Calculated properties

Within DFT (r2SCAN), the α-Sr₂CuB₂O₆ (001) surface (2 O termination above SrB, from the bulk band edges) is found to have an electron affinity of 3.18 eV.
The (10-10) surface of GaAlN2 (space group P3m1) (ending in GaN over AlN, from the bulk band edges) was studied in DFT (r2SCAN), where its electron affinity equals 2.67 eV.